Q: What does r²SCAN+rVV10 give for the band of the Si-O stretch of O bonded to C and Si (mixed with the symmetric Si-C stretch of CH3 bonded to Si; one mode per cell) at the reacting site after the step O-H* + SiMe3(OEt) → O-SiMe2(OEt)* + CH4 on Q³ α-cristobalite SiO₂(101) surface (4.9 SiOH nm⁻²) (1.6 nm² cell) (remark: the product may have lower forms)?
A: The average interatomic distance in the bonds that stretch is 1.682 angstrom, the axial component of the bond's Cartesian interatomic force constant is 18.5 eV/Å² and the weight of the assigned motion in the band is 34 %.